GGA-PBEsol run on Al3C [R-3m], Ga substituting for Al (12-fold site), 1 in 21 finished: energy of substitution = -0.16 eV
HSE run on hexagonal nickel nitride (Ni₃N) [P6₃22], point defect Zn(Ni), 1/18 substitution finished: energy of substitution = -0.15 eV
PET-OMat-S (machine-learned potential) run on trigonal NbMo₂Se₂Te₄ [P3m1], point defect Sb(Te) (site 3 of 4), 1/16 substitution (remark: doubtful: it includes the strain energy of another functional's geometry) finished: energy of substitution = 0.94 eV
r²SCAN run on SrRh4P3 [P4/mmm], Se substituting for P (4-fold site), 1 in 12 finished: energy of substitution = 0.68 eV
r²SCAN run on wolframite-type magnesium molybdate [P2/c], point defect Ag(Mo), 1/4 substitution finished: energy of substitution = 12.24 eV
GGA-PBEsol run on zincblende zinc telluride, point defect Mn(Zn), 1/16 substitution finished: energy of substitution = 1.00 eV
GGA-PBEsol run on tetragonal Au₂In₂SnSb [P4̄m2], point defect Pb(Sb), 1/4 substitution finished: energy of substitution = -0.06 eV
GGA-PBEsol run on hexagonal Ti₅In₃ [P6₃/mcm], point defect Cd(In), 1/12 substitution finished: energy of substitution = 0.82 eV
HSE run on Mg3Cd3S2Te4 [P1], Cl substituting for S (next to 2 Cd and 2 Mg), 1 in 6 (remark: doubtful: it includes the strain energy of another functional's geometry) finished: energy of substitution = 1.02 eV
GGA-PBEsol run on monoclinic Pd₆SnBi₂ [Cm], point defect Ge(Sn), 1/4 substitution finished: energy of substitution = 0.65 eV
HSE run on monoclinic Sc₂CrC₂ [C2/m], point defect Nb(Sc) (4-fold site), 1/12 substitution finished: energy of substitution = -0.03 eV
HSE run on rhombohedral Y₂Ir₃Rh [R3̄m], point defect Au(Rh), 1/4 substitution (remark: doubtful: it includes the strain energy of another functional's geometry) finished: energy of substitution = 0.75 eV
OFR2 run on triclinic Pt₁₀GeSi₄ [P1̄], point defect Sn(Si) (site 2 of 2), 1/8 substitution (remark: doubtful: it includes the strain energy of another functional's geometry) finished: energy of substitution = 0.90 eV
DFT-LDA run on orthorhombic AlBNP [Pmc2₁], point defect C(N), 1/8 substitution (remark: doubtful: it includes the strain energy of another functional's geometry) finished: energy of substitution = 3.21 eV
rev-vdW-DF2 run on GeSi3 [P-4m2], Sn substituting for Si (site 3 of 4), 1 in 24 (remark: doubtful: it includes the strain energy of another functional's geometry) finished: energy of substitution = 0.56 eV
GGA-PBEsol run on cubic ScTaCr₄ [F4̄3m], point defect Zr(Sc), 1/4 substitution finished: energy of substitution = -0.36 eV
rev-vdW-DF2 run on TaMoN [P4/nmm], Sb substituting for Mo, 1 in 8 (remark: doubtful: it includes the strain energy of another functional's geometry) finished: energy of substitution = 3.46 eV
GGA-PBEsol run on tetragonal tin disulfide (SnS₂) [I4̄2d], point defect Bi(Sn), 1/10 substitution finished: energy of substitution = 1.60 eV
r²SCAN run on trigonal MgRh₃In₂ [P3̄m1], point defect Pb(In), 1/12 substitution finished: energy of substitution = 0.92 eV
r²SCAN run on rhombohedral Cd₅ZnS₆ [R3], point defect I(S) (site 4 of 4), 1/12 substitution finished: energy of substitution = 1.68 eV
GGA-PBEsol run on rhombohedral Ga₂Al₃PAs₄ [R3m], point defect Be(Al) (site 2 of 3), 1/21 substitution finished: energy of substitution = 1.13 eV
r2SCAN+SOC run on cubic Y₃Cu₃Sb₄ [I4̄3d], point defect Ge(Sb), 1/16 substitution (remark: doubtful: it includes the strain energy of another functional's geometry) finished: energy of substitution = 0.89 eV
r²SCAN run on tetragonal Al₂PSb [I4̄2d], point defect S(Sb), 1/10 substitution (remark: doubtful) finished: energy of substitution = -0.33 eV
GGA-PBEsol run on wurtzite boron phosphide, point defect As(B), 1/24 substitution finished: energy of substitution = 4.36 eV